Al₂O₃ glass, reaction Al-O + H2O → Al-OH + H-O of one molecule with one Al-O bond, for one representative 1.79 Å Al–O bond, attacked Al coordinated by 4 O, leaving O by 3 Al, at 125° and 134° to the breaking bond by r2SCAN+rVV10 (remark: a learned potential made the glass; other bonds change too) => zero-point contribution to the precursor-state energy (referenced to the gas-phase molecule and pristine glass) 0.12 eV